First-principles data

1. Si(PO4)(OH) (C2/c): r2SCAN average Bader volume of H 1.6 Å^3, average Bader volume of Si 2.5 Å^3, average Bader volume of P 2.6 Å^3, average Bader volume of O 12.8 Å^3